Compound; Symmetry; Method; Result
orthorhombic CuMnSbS4; #74; r²SCAN; "d ln M/d ln V 0.54; bulk modulus 76.1 GPa"
tetragonal HfRhAuZn; #119; r²SCAN; "electron occupation of the 5d subshell per hafnium atom 3.3; DOS-weighted average of E − EF over occupied Hf 5d states -3.44 eV; electron occupation of the 4d subshell per rhodium atom 8.5; DOS-weighted average of E − EF over occupied Rh 4d states -3.03 eV; electron occupation of the 5d subshell per gold atom 9.5; DOS-weighted average of E − EF over occupied Au 5d states -6.17 eV"